Simulation summary

Compound & System & Theory & Remark & Desorption energy of the gaseous product [eV] \\
\hline
α-cristobalite SiO₂(101) slab terminated by 4.9 single Si–OH groups per nm² of surface & etch step (*NH)2(*O)SiF + HF(g) + HF(g) → (*NH)2SiF2 + *OH + HF(g) (HF breaking the Si-O back bond, with a second HF as the proton's relay; NH in place of two of the site's O neighbours), lateral cell size: 1.63 nm² & r2SCAN+rVV10 & not checked against measurements; a better way to the gas may need less & 0.55 \\